Calculated properties

Compound	Space group	Functional	Remark	Result
Na5InO4	Pmmn	GGA-PBE	-	E_form -1.4 eV/atom
BiZnO₂I	P4mm	GGA-PBE	-	E_form -1.1 eV/atom
Li5Ti3O8	P2/m	r2SCAN+U	-	cell volume per atom 9 Å3/atom
Zn₃MnO₄	P3m1	HSE06+D3	-	largest atom-resolved magnetic moment 3.94 Bohr magnetons; saturation magnetization 0.00 T; energetic preference for ferromagnetism over the lowest-lying alternative ordering -152 meV per magnetic atom
CrSbO₃	Pnma	a study of an altermagnet's splitting in HSE06 (with r2SCAN+U's k-mesh correction)	from a coarse k-mesh	average altermagnetic spin splitting (HSE06) 0.043 eV
Li2Mn(NH2)N	P-421m	r2SCAN+rVV10	-	cell volume per atom 9 Å3/atom
germanium disulfide (GeS₂)	P4₂/nmc	rev-vdW-DF2	-	E_exf 18.7 meV/Å^2
Rb2AuRhCl6	Fm-3m	HSEsol	-	cell volume per atom 24 Å3/atom